First-principles data

| crystal | functional | remark | segregation energy from its most stable site in bulk Mo (negative if bound) [eV] |
|---|---|---|---|
| Cl diffusion along the Σ7 (321)[-111] symmetric tilt grain boundary in bcc Mo | r2SCAN meta-GGA | this method missed its lab check | -2.20 |